| formula | space group | expt. | functional | result |
|---|---|---|---|---|
| Pu2TeI2 | R-3m, rhombohedral | - | r2SCAN+rVV10 | site-resolved magnetic moment (Pu) 5.41 μ_B; site-resolved magnetic moment (Te) -0.07 μ_B; site-resolved magnetic moment (I) -0.04 μ_B |
| ZrVS4 | C2/m, monoclinic | - | r2SCAN+rVV10 | site-resolved magnetic moment (V) 1.11 μ_B |
| RbMg4Mn6O15 | Im-3m, cubic | - | r²SCAN | site-resolved magnetic moment (Mn) 2.96 μ_B |
| Ba2NiReO6 | Fm-3m, cubic | Ba2NiReO6 (six-layer hexagonal, P3m1): ordered moment = 1.6 μB (for Ni, along c, neutron powder diffraction) | r²SCAN | site-resolved magnetic moment (Ni) 1.70 μ_B; site-resolved magnetic moment (Re) 0.48 μ_B; site-resolved magnetic moment (O) 0.06 μ_B |
| C22H28MnN4O6 | P-1, triclinic | - | r2SCAN+rVV10 | site-resolved magnetic moment (Mn) 4.23 μ_B |
| LiMnI4 | P2/m, monoclinic | - | r2SCAN+U+rVV10 | site-resolved magnetic moment (Mn) 4.38 μ_B |
| Zr3IBr7 | P3m1, trigonal | - | r2SCAN+rVV10 | site-resolved magnetic moment (Zr) 0.37 μ_B |
| Ba6InN | C2/m | - | r2SCAN+rVV10 | site-resolved magnetic moment (In) -0.29 μ_B |
| Sr6ZnN | C2/m, monoclinic | - | r2SCAN+rVV10 | site-resolved magnetic moment (N) 0.04 μ_B |
| cubic double perovskite strontium chromium rhenium oxide | - | - | r²SCAN | site-resolved magnetic moment (Cr) 2.19 μ_B; site-resolved magnetic moment (Re) -0.82 μ_B |
| MnTe2 | P-3m1 | MnTe2 (cubic, Pa-3): ordered moment = 5 μB (for Mn, 4.2 K) | r2SCAN+rVV10 | site-resolved magnetic moment (Mn) 3.67 μ_B; site-resolved magnetic moment (Te) -0.21 μ_B |
| Sr3Cr2O8 | R-3m, rhombohedral | - | r²SCAN | site-resolved magnetic moment (Cr) 0.75 μ_B |